DFT results

formula  theory  remark  energy barrier for the surface reaction from the adsorbed initial state [eV]
MoO(HCl)NCl* → MoONCl* + HCl* on the Mo/N-terminated β-Mo2N(001) surface  rev-vdW-DF2  this method missed its lab check; a bond is so stretched that an adsorbate may be little more than its pieces  0.34